the aqueous cleavage of the Si-N bond of Si(CH3)2(NH2)-NHSiH3 (a cluster model of SiCN) by OH⁻, 3 further explicit waters, etchant at 1 mol/L, associative path; ωB97M-V/SMD//B3LYP-D4 (remark: this method missed its lab check); electronic energy of the reactant complex relative to the separated reactants -38.6 kJ/mol; electronic energy of the first transition state relative to the separated reactants (Si-O forms) -8.4 kJ/mol; electronic energy of the intermediate relative to the separated reactants (adduct) -18.7 kJ/mol; electronic energy of the second transition state relative to the separated reactants (Si-N breaks and H transfer) 7.6 kJ/mol; electronic energy of the product complex relative to the separated reactants -86.8 kJ/mol
the aqueous cleavage of the Mo-O bond of MoO2(OH)-OMoO2OH (a cluster model of MoO3) by HF2⁻, 3 further explicit waters, etchant at 1 mol/L, a path on which the metal first binds the new group; ωB97M-V/SMD//B3LYP-D4 (remark: this method missed its lab check; includes the metal's uptake of water; the metal may hold too few waters; forms with a further bridge, which can be much lower, were left out); electronic energy of the reactant complex relative to the separated reactants -76.9 kJ/mol; electronic energy of the first transition state relative to the separated reactants (Mo-F forms and H transfer) -74.8 kJ/mol; electronic energy of the first intermediate relative to the separated reactants (with the bond whole and a new group other than water on the metal) -101.6 kJ/mol; electronic energy of the second transition state relative to the separated reactants (Mo-F forms and H transfer) -96.6 kJ/mol; electronic energy of the second intermediate relative to the separated reactants (with the bond whole and a new group other than water on the metal) -127.9 kJ/mol; electronic energy of the third transition state relative to the separated reactants (Mo-O breaks) -90.2 kJ/mol
aqueous cleavage of the Si-Si bond of SiH3-SiH3 (a cluster model of silicon) by HF with HCl, 3 extra explicit H2O, [preassociated etchant] = 1 M, direct route, no adduct; ωB97M-V/SMD//B3LYP-D4 (remark: this method missed its lab check); electronic energy of the reactant complex relative to the separated reactants -19.7 kJ/mol; electronic energy of the transition state relative to the separated reactants (Si-F forms, Si-Si breaks and 2 H transfers) 73.7 kJ/mol; electronic energy of the product complex relative to the separated reactants -117.6 kJ/mol
cleavage of the Si–N bond of the silicon nitride cluster model Si(OH)3-NH2 by H3PO4 in aqueous solution, 4 additional explicit H₂O, etchant at 1 mol L⁻¹, associative reaction path; ωB97M-V/SMD//B3LYP-D4 (remark: this method missed its lab check); electronic energy of the reactant complex relative to the separated reactants -76.5 kJ/mol; electronic energy of the first transition state relative to the separated reactants (Si-O forms) -71.3 kJ/mol; electronic energy of the intermediate relative to the separated reactants (adduct) -110.6 kJ/mol; electronic energy of the second transition state relative to the separated reactants (Si-N breaks) -73.7 kJ/mol; electronic energy of the product complex relative to the separated reactants -142.3 kJ/mol
aqueous cleavage of the Sn-O bond of Sn(CH3)(OH)2-OSn(OH)2CH3 (a cluster model of a tin-oxo resist) by Cl⁻, plus 3 explicit H2O, etchant conc. 1 M, route beginning with attachment of the incoming group to the metal; ωB97M-V/SMD//B3LYP-D4 (remark: this method missed its lab check; includes the metal's uptake of water; the metal may hold too few waters; forms with a further bridge, which can be much lower, were left out); electronic energy of the reactant complex relative to the separated reactants -63.1 kJ/mol; electronic energy of the first transition state relative to the separated reactants (Sn-Cl forms) -66.5 kJ/mol; electronic energy of the intermediate relative to the separated reactants (with the bond whole and a new group other than water on the metal) -99.9 kJ/mol; electronic energy of the second transition state relative to the separated reactants (Sn-O breaks) -57.9 kJ/mol; electronic energy of the product complex relative to the separated reactants -72.7 kJ/mol
aq. H2O2 oxidation of GaCl2(H2O)-NH2 (Ga-N bond, GaN cluster model), stepwise oxidative pathway, 1 M etchant, 3 added explicit waters; ωB97M-V/SMD//B3LYP-D4 (remark: this method missed its lab check; includes the metal's uptake of water; the metal may hold too few waters); electronic energy of the reactant complex relative to the separated reactants -45.0 kJ/mol; electronic energy of the first transition state relative to the separated reactants (Ga-O forms and 3 H transfers) 11.5 kJ/mol; electronic energy of the intermediate relative to the separated reactants (with the bond whole and a new group other than water on the metal) -33.7 kJ/mol; electronic energy of the product complex relative to the separated reactants -132.9 kJ/mol
aqueous cleavage of the Si-N bond of Si(NH2)3-N(SiH3)2 (a cluster model of silicon nitride) by water (helped by NH4⁺), 3 additional explicit H₂O, etchant at 1 mol L⁻¹, associative reaction path; ωB97M-V/SMD//B3LYP-D4 (remark: this method missed its lab check); electronic energy of the reactant complex relative to the separated reactants -47.7 kJ/mol; electronic energy of the first transition state relative to the separated reactants (Si-O forms and H transfer) -20.1 kJ/mol; electronic energy of the first intermediate relative to the separated reactants (adduct) -77.0 kJ/mol; electronic energy of the second transition state relative to the separated reactants (H transfer) -59.9 kJ/mol; electronic energy of the second intermediate relative to the separated reactants (adduct) -102.5 kJ/mol; electronic energy of the third transition state relative to the separated reactants (Si-O forms) -60.2 kJ/mol
reaction of the Cl⁻ anion with Ge(OH)3–OGe(OH)3 (model compound for GeO2) that cleaves the Ge–O linkage in water, 3 additional explicit H₂O, etchant at 1 mol L⁻¹, associative reaction path; ωB97M-V/SMD//B3LYP-D4 (remark: this method missed its lab check); electronic energy of the reactant complex relative to the separated reactants -70.2 kJ/mol; electronic energy of the first transition state relative to the separated reactants (Ge-Cl forms) -46.5 kJ/mol; electronic energy of the intermediate relative to the separated reactants (adduct) -59.1 kJ/mol; electronic energy of the second transition state relative to the separated reactants (Ge-O breaks) 6.3 kJ/mol; electronic energy of the product complex relative to the separated reactants -48.5 kJ/mol
HCl attack on a GeCl3-OGeH3 cluster representing GeO2 with Ge–O bond rupture in aqueous medium, associative reaction path, 1 M etchant as a preformed complex, 3 added explicit waters; ωB97M-V/SMD//B3LYP-D4 (remark: this method missed its lab check); electronic energy of the reactant complex relative to the separated reactants -26.9 kJ/mol; electronic energy of the first transition state relative to the separated reactants (Ge-Cl forms) -17.8 kJ/mol; electronic energy of the first intermediate relative to the separated reactants (adduct) -26.8 kJ/mol; electronic energy of the second transition state relative to the separated reactants (H transfer) -12.9 kJ/mol; electronic energy of the second intermediate relative to the separated reactants (adduct) -21.0 kJ/mol; electronic energy of the third transition state relative to the separated reactants (Ge-O breaks) -4.4 kJ/mol
HF attack on a GeF3-SiH3 cluster representing SiGe with Ge–Si bond rupture in aqueous medium, 3 additional explicit H₂O, etchant at 1 mol L⁻¹, associative reaction path; ωB97M-V/SMD//B3LYP-D4 (remark: this method missed its lab check); electronic energy of the reactant complex relative to the separated reactants -34.5 kJ/mol; electronic energy of the first transition state relative to the separated reactants (Ge-F forms and H transfer) -32.5 kJ/mol; electronic energy of the intermediate relative to the separated reactants (adduct) -50.7 kJ/mol; electronic energy of the second transition state relative to the separated reactants (Ge-O forms, Ge-Si breaks and H transfer) 123.9 kJ/mol; electronic energy of the product complex relative to the separated reactants -83.4 kJ/mol
the aqueous cleavage of the Si-Ge bond of SiH(SiH3)2-GeH3 (a cluster model of SiGe) by HF, 3 further explicit waters, etchant at 1 mol/L, associative path; ωB97M-V/SMD//B3LYP-D4 (remark: this method missed its lab check); electronic energy of the reactant complex relative to the separated reactants -21.6 kJ/mol; electronic energy of the first transition state relative to the separated reactants (Si-F forms and 2 H transfers) 33.3 kJ/mol; electronic energy of the first intermediate relative to the separated reactants (adduct) 30.5 kJ/mol; electronic energy of the second intermediate relative to the separated reactants (with the bond broken and a new group on the center) 56.2 kJ/mol; electronic energy of the third transition state relative to the separated reactants (H transfer) 68.2 kJ/mol; electronic energy of the product complex relative to the separated reactants -65.8 kJ/mol
peracetic acid (PAA) oxidation of the Si–Si bond of the Si model cluster Si(SiH3)3–SiH3 in aqueous solution, 3 additional explicit water molecules, 1 M etchant, single-step oxidation; ωB97M-V/SMD//B3LYP-D4 (remark: this method missed its lab check); electronic energy of the reactant complex relative to the separated reactants -26.9 kJ/mol; electronic energy of the transition state relative to the separated reactants (2 Si-O bonds form, Si-Si breaks, O-O breaks and 3 H transfers) 51.6 kJ/mol; electronic energy of the product complex relative to the separated reactants -506.4 kJ/mol
H3PO4 attack on a GeH2(OH)-TeGeH3 cluster representing GeTe with Ge–Te bond rupture in aqueous medium, direct reaction in 1 M etchant without forming an adduct, 3 extra explicit solvent waters; ωB97M-V/SMD//B3LYP-D4 (remark: this method missed its lab check); electronic energy of the reactant complex relative to the separated reactants -47.4 kJ/mol; electronic energy of the product complex relative to the separated reactants -12.2 kJ/mol
HF attack on a GaCl2(H2O)-SbH2 cluster representing GaSb with Ga–Sb bond rupture in aqueous medium, plus 3 explicit H2O, etchant conc. 1 M, route beginning with attachment of the incoming group to the metal; ωB97M-V/SMD//B3LYP-D4 (remark: this method missed its lab check; includes the metal's uptake of water; the metal may hold too few waters); electronic energy of the reactant complex relative to the separated reactants -47.9 kJ/mol; electronic energy of the first transition state relative to the separated reactants (Ga-F forms and H transfer) -19.0 kJ/mol; electronic energy of the first intermediate relative to the separated reactants (with the bond whole and a new group other than water on the metal) -59.4 kJ/mol; electronic energy of the second transition state relative to the separated reactants (H transfer) 28.6 kJ/mol; electronic energy of the second intermediate relative to the separated reactants (with the bond whole and a new group other than water on the metal) -2.1 kJ/mol; electronic energy of the third transition state relative to the separated reactants (Ga-Sb breaks) 5.0 kJ/mol
reaction of the F⁻ anion with GeH(GeH3)2–SiH3 (model compound for SiGe) that cleaves the Ge–Si linkage in water, direct reaction in 1 M etchant without forming an adduct, 3 extra explicit solvent waters; ωB97M-V/SMD//B3LYP-D4 (remark: this method missed its lab check); electronic energy of the reactant complex relative to the separated reactants -25.1 kJ/mol; electronic energy of the first intermediate relative to the separated reactants (with the bond broken and a new group on the center) 107.1 kJ/mol; electronic energy of the second intermediate relative to the separated reactants (with the bond broken and a new group on the center) 105.1 kJ/mol; electronic energy of the third transition state relative to the separated reactants (H transfer) 127.8 kJ/mol; electronic energy of the product complex relative to the separated reactants 8.4 kJ/mol
HF-assisted Si-O hydrolysis step in aqueous etching of SiO2 (modeled by the Si(OH)2F-OSiH3 cluster), 3 additional explicit H₂O, etchant at 1 mol L⁻¹, associative reaction path; ωB97M-V/SMD//B3LYP-D4 (remark: this method missed its lab check); electronic energy of the reactant complex relative to the separated reactants -46.6 kJ/mol; electronic energy of the first transition state relative to the separated reactants (Si-O forms and H transfer) -0.4 kJ/mol; electronic energy of the first intermediate relative to the separated reactants (adduct) -14.7 kJ/mol; electronic energy of the second transition state relative to the separated reactants (H transfer) -13.6 kJ/mol; electronic energy of the second intermediate relative to the separated reactants (adduct) -15.5 kJ/mol; electronic energy of the third transition state relative to the separated reactants (Si-O breaks) -10.5 kJ/mol